Simulation summary

Within SevenNet-0 (machine-learned potential), Ag2ZnSnO4 [Pc] is found to have a volume of 15.7 Å³/atom.

Within r²SCAN+SOC, Ba2SrGa [P4/mmm] is found to have a volume of 47.2 Å³/atom.

Y2OsNiSi4 [Pm] was studied in PET-OMat-S (machine-learned potential), where its volume equals 17.3 Å³/atom.

Zr2HfSiO8 [I-4] was studied in DFT (PBEsol), where its volume equals 10.6 Å³/atom.